rock-salt SrO with 1 Ba for Sr in 16 formula units, stress-free | HSE06 on r2SCAN+rVV10 geometries (remark: not checked against measurements) | energy relative to 0.937 rock-salt SrO + 0.063 rock-salt BaO: 15.8 meV per formula unit